DFT results

r2SCAN run on InP (space group F-43m), As on P's site at the In core of the 90° Shockley partial, Burgers vector 1/6⟨112⟩, line along ⟨110⟩, glide plane (111), core structure: glide set, with the double-period reconstruction, one defect per 16.7 Å of line finished: d_NN(As) at the dislocation core, q = 0 = 2.66 Å, Löwdin atomic charge of As at the dislocation core (defect charge state 0) = -0.26 e, distance from the dislocation core center to the most stable site, q = 0 = 4.2 Å, excess Voronoi cell volume in the defect-free core at its preferred segregation site (charge state 0) = 7.4 %
r2SCAN run on GaAs (gallium arsenide) (space group F-43m), As-core 90° Shockley partial with As on the Ga site,, Burgers vector 1/6⟨112⟩, line along ⟨110⟩, glide plane (111), core structure: glide set, with the double-period reconstruction, one defect per 16.0 Å of line finished: shortest interatomic distance from As in the bulk crystal (charge state +1) = 2.55 Å, Löwdin partial charge of As in the bulk for the +1 charge state = 0.22 e, Hirshfeld moment on the As atom in the bulk crystal (q = +1) = 0.07 μB
r2SCAN run on Si (silicon) (space group Fd-3m), substitutional As on the Si site at the interstitial-type Frank partial dislocation, Burgers vector 1/3⟨111⟩, line along ⟨110⟩, fault plane (111), core structure: 5/7 ring, with every atom fourfold, one defect per 15.4 Å of line finished: shortest interatomic distance from As in the bulk crystal (charge state +1) = 2.42 Å, Löwdin partial charge of As in the bulk for the +1 charge state = 0.04 e
r2SCAN run on GaN (gallium nitride) (space group P6₃mc), As substituting for N at an a-type threading edge dislocation (TED), Burgers vector 1/3⟨11-20⟩, line along [0001], glide plane (1-100), core structure: 5/7 ring, one defect per 10.4 Å of line finished: d_NN(As) at the dislocation core, q = +2 = 1.86 Å, Löwdin atomic charge of As at the dislocation core (defect charge state +2) = 0.31 e, distance from the dislocation core center to the most stable site, q = +2 = 0.4 Å, excess Voronoi cell volume in the defect-free core at its preferred segregation site (charge state +2) = -3.5 %